Computed values

## As4O2Se3S [Cm]
r2SCAN+rVV10 results
remark: doubtful: it includes the strain energy of another functional's geometry
As$_{2}$OS$_{2}$–As$_{2}$OSe$_{2}$ mixing energy (C2/m endmembers as reference): -0.818 meV atom⁻¹